Simulation summary

Within r2SCAN meta-GGA, Zr<sub>3</sub>Fe<sub>4</sub>Si<sub>4</sub> in Immm is found to have a total magnetic moment per atom of 0.00 μ_B/atom.
Ta3Ru5B2 in P4/mbm was studied in GGA-PBEsol, where its total magnetic moment per atom equals 0.00 μ_B/atom.
Within r2SCAN meta-GGA, Sc<sub>6</sub>GeS<sub>4</sub> in Cmcm is found to have a total magnetic moment per atom of 0.00 μ_B/atom.
Within r2SCAN meta-GGA, GdMo<sub>5</sub>O<sub>8</sub> in P2<sub>1</sub>/c (remark: the magnetic order is undecided) is found to have a total magnetic moment per atom of 0.00 μ_B/atom.
BaSiF6 in R-3m was studied in r2SCAN meta-GGA, where its total magnetic moment per atom equals 0.00 μ_B/atom.
Within r2SCAN meta-GGA, full-Heusler Ru<sub>2</sub>TiGe is found to have a total magnetic moment per atom of 0.00 μ_B/atom.
Within r2SCAN meta-GGA, Sr<sub>8</sub>Y<sub>3</sub>Cu<sub>8</sub>GaNb<sub>4</sub>O<sub>32</sub> in Imm2 is found to have a total magnetic moment per atom of 0.00 μ_B/atom.
Within r2SCAN meta-GGA, EuNiSi<sub>3</sub> in I4mm is found to have a total magnetic moment per atom of 1.33 μ_B/atom.
TaRu in P4/mmm was studied in r2SCAN meta-GGA, where its total magnetic moment per atom equals 0.00 μ_B/atom.
Mn5FeCo6 in Cmmm was studied in r2SCAN meta-GGA, where its total magnetic moment per atom equals 2.10 μ_B/atom.
Within r2SCAN meta-GGA, V16AsSe15 in Cm is found to have a total magnetic moment per atom of 0.00 μ_B/atom.
Zr2GeTe in P63/mmc was studied in r2SCAN meta-GGA, where its total magnetic moment per atom equals 0.00 μ_B/atom.
Within HSE06 hybrid DFT, MgBe2Se3 in Cmc21 is found to have a total magnetic moment per atom of 0.00 μ_B/atom.
LiSr<sub>2</sub>Ge<sub>3</sub> in Fmmm was studied in r2SCAN meta-GGA, where its total magnetic moment per atom equals 0.00 μ_B/atom.
HfAu2Zn in Fm-3m was studied in r2SCAN meta-GGA, where its total magnetic moment per atom equals 0.00 μ_B/atom.
Within r2SCAN meta-GGA, Rh<sub>6</sub>ZnIn<sub>5</sub> in Cmmm is found to have a total magnetic moment per atom of 0.00 μ_B/atom.
Mg<sub>8</sub>Pd<sub>40</sub>BiSb<sub>7</sub> in I4/mmm was studied in r2SCAN meta-GGA, where its total magnetic moment per atom equals 0.00 μ_B/atom.
Ti<sub>3</sub>TaC<sub>4</sub> in Pm-3m was studied in r2SCAN meta-GGA, where its total magnetic moment per atom equals 0.00 μ_B/atom.
Within r2SCAN meta-GGA, ZrPdAs in Pmmn is found to have a total magnetic moment per atom of 0.00 μ_B/atom.
Within HSEsol, ordered AgIn<sub>0.5</sub>Al<sub>0.5</sub>Se<sub>2</sub> in I-4 is found to have a total magnetic moment per atom of 0.00 μ_B/atom.
Within r2SCANh, PdSi<sub>26</sub>C<sub>27</sub> in F-43m is found to have a total magnetic moment per atom of 0.00 μ_B/atom.
Within r2SCAN meta-GGA, K<sub>2</sub>MnAs<sub>2</sub> in Ibam is found to have a total magnetic moment per atom of 0.60 μ_B/atom.
Within revTPSS, Sc<sub>4</sub>CN in P2/m is found to have a total magnetic moment per atom of 0.00 μ_B/atom.
Y<sub>3</sub>Pd<sub>2</sub> in R-3 was studied in r2SCAN+rVV10, where its total magnetic moment per atom equals 0.00 μ_B/atom.
Cu<sub>2</sub>NiMnO<sub>4</sub> in P2/m was studied in r2SCAN+U, where its total magnetic moment per atom equals 0.00 μ_B/atom.
Within r2SCAN+rVV10, Hg<sub>2</sub>Sn<sub>3</sub>Se<sub>8</sub> in C2/m is found to have a total magnetic moment per atom of 0.00 μ_B/atom.
CdSn<sub>2</sub>As<sub>2</sub> in I4<sub>1</sub>/amd was studied in r2SCAN+rVV10, where its total magnetic moment per atom equals 0.00 μ_B/atom.
Tl<sub>2</sub>Pt<sub>2</sub>O<sub>7</sub> in Fd-3m was studied in r2SCAN+rVV10, where its total magnetic moment per atom equals 0.00 μ_B/atom.
LuY3Bi8Ta4O28 in P2/m was studied in r2SCANh, where its total magnetic moment per atom equals 0.00 μ_B/atom.
Ag<sub>6</sub>Au<sub>7</sub> in R-3m was studied in r2SCAN+rVV10, where its total magnetic moment per atom equals 0.00 μ_B/atom.
Within r2SCAN meta-GGA, Nd5SiTe5 in C2/m (remark: 4f moments left out) is found to have a total magnetic moment per atom of 0.00 μ_B/atom.
TaPt<sub>2</sub> in Immm was studied in r2SCAN meta-GGA, where its total magnetic moment per atom equals 0.00 μ_B/atom.